First-principles data

In2GaAlP4 [R3m] / PBE0 / calculated smallest direct gap 2.383 eV